Simulation summary

additional B atom in a-Ta2N, in one cell, at the most stable site, with nearby atoms Ta 2.30, Ta 2.40, Ta 2.43, Ta 2.43, Ta 2.46, Ta 2.47, Ta 2.48, Ta 2.83 Å away, without zero-point energy; RPBE on rescaled r²SCAN geometries (remark: not checked against measurements; a most stable site has a host atom moved to another place, and a lower one may have been missed; a learned potential made the glass); solution energy at the most stable site (per atom, from α-rhombohedral B) -1.11 eV
an extra N atom in amorphous Ir45Ta55, in one cell, at the most stable site, with nearby atoms Ta 2.08, Ta 2.12, Ta 2.18, Ta 2.23, Ta 2.31, Ta 2.48 Å away, without zero-point energy; r²SCAN (remark: not checked against measurements; a learned potential made the glass); solution energy at the most stable site (per atom, from N2 gas) -2.72 eV